r2SCAN+rVV10 with HSE06 band edges predicts that a ZrGe(001)/AgGaTe2(110) Schottky contact (remark: this method failed a lab check: a barrier's change between two metals on one substrate) has an electron barrier of 0.30 eV and a hole barrier of 0.75 eV.
dielectric-dependent PBE0 predicts that amorphous Sc0.9Ga0.1O1.5 on 4H-SiC (remark: a learned potential made the glass) has a theoretical insulator gap of 5.910 eV.